Compound & Space group & System & Theory & Remark & Isotropic ²⁹Si hyperfine coupling a [MHz] & Axial ²⁹Si hyperfine coupling b (A∥ = a + 2b) [MHz] \\
\hline
c-Si & - & Mn at an interstitial site, charge +1, spin 2, about C3v symmetry, nucleus: Si with 4 Si at 2.35 to 2.43 Å and 1 Mn at 2.78 Å, 2.78 Å from the atom with the most spin, mean of 3 alike & r2SCAN on HSE06 geometries & the isotropic part lacks core polarization & -2.37 & -0.46 \\
4H-CSi & - & H at an interstitial site next to a Mg substitutional on Si, 4H polytype, charge +1, spin 1, on the quasi-cubic site of Si, about Cs symmetry, nucleus: Si with 4 C at 1.85 to 1.90 Å, 3.74 Å from the atom with the most spin & DD-PBE0 on HSE06 geometries & the isotropic part lacks core polarization & 9.31 & 0.16 \\
beta-N4Si3 & P6_3/m & P substitutional on Si, charge -2, spin 1/2, about C1 symmetry, nucleus: Si with 4 N at 1.72 to 1.75 Å, 2.89 Å from the atom with the most spin, mean of 2 alike & r2SCAN on HSE06 geometries & this charge is never the stable one; the isotropic part lacks core polarization & -35.3 & -2.06 \\
alpha-quartz O2Si & - & C substitutional on Si, charge +1, spin 1/2, about C1 symmetry, nucleus: Si with 4 O at 1.61 to 1.62 Å, 3.49 Å from the atom with the most spin & r2SCAN on HSE06 geometries & the isotropic part lacks core polarization & 2.46 & -0.50 \\
zincblende GeSi & - & B at an interstitial site, an ordered alloy, charge 0, spin 1/2, about Cs symmetry, nucleus: Si with 1 B at 1.96 Å and 3 Ge at 2.38 to 2.47 Å, 2.92 Å from the atom with the most spin & r2SCAN on HSE06 geometries & this charge is never the stable one; the isotropic part lacks core polarization & -61.5 & -0.79 \\